Simulation summary

Within DFT (r2SCAN), a two-dimensional crystal of Ga2In2SSe3 is found to have a lattice constant a of 3.859 angstrom, a unit cell dimension b of 6.676 angstrom, an average nearest-neighbour interatomic distance of 2.515 angstrom, a vertical distance between the top and bottom atoms of 5.116 angstrom, a minimum first-shell coordination distance d_min of Ga of 2.495 angstrom and a d_max from Ga to its first coordination shell of 2.623 angstrom. Within DFT (PBEsol), W3Ag intermetallic (space group Cmmm, no. 65) (pressurized to 1.5 GPa) is found to have a lattice constant a of 3.181 angstrom, a unit cell dimension b of 4.377 angstrom, a length of lattice vector c of 9.093 angstrom, a calculated density of 17.30 g/cm³, an average nearest-neighbour interatomic distance of 2.705 angstrom and a minimum first-shell coordination distance d_min of W of 2.705 angstrom. Al3Ga5As2Sb6 (space group Pm, no. 6) (+1.6% [010] uniaxial strain) was studied in DFT (PBEsol), where its lattice constant a equals 7.297 angstrom, its unit cell dimension b equals 4.321 angstrom, its length of lattice vector c equals 13.95 angstrom, its calculated density equals 4.947 g/cm³, its average nearest-neighbour interatomic distance equals 2.572 angstrom and its minimum first-shell coordination distance d_min of As equals 2.479 angstrom. TiZr2NbSi4 (space group Pmmm) (+1.2% biaxial strain in the (001) plane) was studied in DFT (PBEsol), where its lattice constant a equals 3.764 angstrom, its unit cell dimension b equals 4.624 angstrom, its length of lattice vector c equals 7.504 angstrom, its calculated density equals 5.538 g/cm³, its average nearest-neighbour interatomic distance equals 2.625 angstrom and its minimum first-shell coordination distance d_min of Si equals 2.576 angstrom.